First-principles data

rock-salt MgO(100) grown on cubic CdTe(100); r2SCAN+rVV10; work of separation per unit area 0.42 J/m^2; d$_{min}$ (film–substrate) 2.40 Å; interfacial dipole energy -1.16 eV
rhombohedral Sb₂Te₃(0001)/rhombohedral BaSnF₆(112̄0) interface; r2SCAN+rVV10; work of separation per unit area 0.20 J/m^2; d$_{min}$ (film–substrate) 3.13 Å; interfacial dipole energy -0.17 eV
cubic KBr(100) grown on hexagonal InGaO$_{3}$(10$\bar{1}$2); r2SCAN+rVV10; work of separation per unit area 0.43 J/m^2; d$_{min}$ (film–substrate) 2.61 Å; interfacial dipole energy -1.34 eV
Cmcm SrSn(001) on Fm-3m Na2Se(110); r2SCAN+rVV10 (remark: this method failed a lab check: work of separation); work of separation per unit area 0.64 J/m^2
hexagonal AuSn(0001) grown on fergusonite GdNbO$_{4}$(010); r2SCAN+rVV10 (remark: this method failed a lab check: work of separation); work of separation per unit area 0.29 J/m^2
rutile IrO$_{2}$(110) grown on rock-salt LaBi(100); r2SCAN+rVV10; work of separation per unit area 2.80 J/m^2; d$_{min}$ (film–substrate) 2.26 Å; ΔΦ (IrO$_{2}$ relative to LaBi) 2.38 eV
hexagonal LaSeF(10$\bar{1}$0) grown on orthorhombic Sb$_{2}$Se$_{3}$(100); r2SCAN+rVV10; work of separation per unit area 0.20 J/m^2; d$_{min}$ (film–substrate) 2.71 Å; interfacial dipole energy 0.18 eV
cubic YPd$_{3}$(110) grown on hexagonal CaIn$_{2}$P$_{2}$(10$\bar{1}$0); r2SCAN+rVV10 (remark: this method failed a lab check: work of separation); work of separation per unit area 1.95 J/m^2
Ti(0001) on CaF2(110) (fluorite structure); r2SCAN+rVV10 (remark: this method failed a lab check: a work of adhesion's change between two substrates); interface separation energy 0.94 J/m^2; W$_{adh}$ (upper limit 2 × metal surface energy) 0.94 J/m^2; contact angle 128 deg
A15 Nb$_{3}$Au(100) grown on γ′-Cu$_{3}$Al(001); r2SCAN+rVV10; work of separation per unit area 3.50 J/m^2; d$_{min}$ (film–substrate) 2.56 Å; ΔΦ (Nb$_{3}$Au relative to Cu$_{3}$Al) -0.28 eV
Li(110) on B-ended NbB2(0001) (aluminium diboride structure); r2SCAN+rVV10; interface separation energy 3.83 J/m^2; W$_{adh}$ (upper limit 2 × metal surface energy) 1.10 J/m^2; contact angle 0 deg; interface spacing 1.50 Å
cubic GaAs(110) grown on tetragonal AlInP$_{2}$(100) [zincblende (110)]; r2SCAN+rVV10; work of separation per unit interface area 1.96 J/m^2; closest approach of atoms across the junction 2.36 Å; dipole at the interface -0.06 eV